Computed values

We ran transition-state theory on rev-vdW-DF2//r2SCAN+rVV10 on the reaction C-H* + RuO4 → C-(RuO4·H)* at a full inhibitor layer of butyltrihydroxysilane (bound by Si(nBu)(OH)3 → SiC4H11O3* + H*; 2.8 per nm²), less one molecule per cell, on methylated amorphous SiO2 (a model of SiOCH), with 2.8 Si-CH3 and 1.4 OH per nm² (1.45 nm² cell, gas at 10 Pa) (remark: not checked against measurements; one patch of a glass that a learned potential made; the slab may have a lower form; with estimated vibrations) and found that its Arrhenius activation energy for reaction from the adsorbed state (250 °C) is 1.12 eV, its log10[k(250 °C)/s⁻¹] for the adsorbed precursor state reacting is -0.2, its log10 of the rate constant of the reverse reaction in s⁻¹ at 250 °C is -0.4 and its log10 of the reaction probability at 250 °C is -10.8.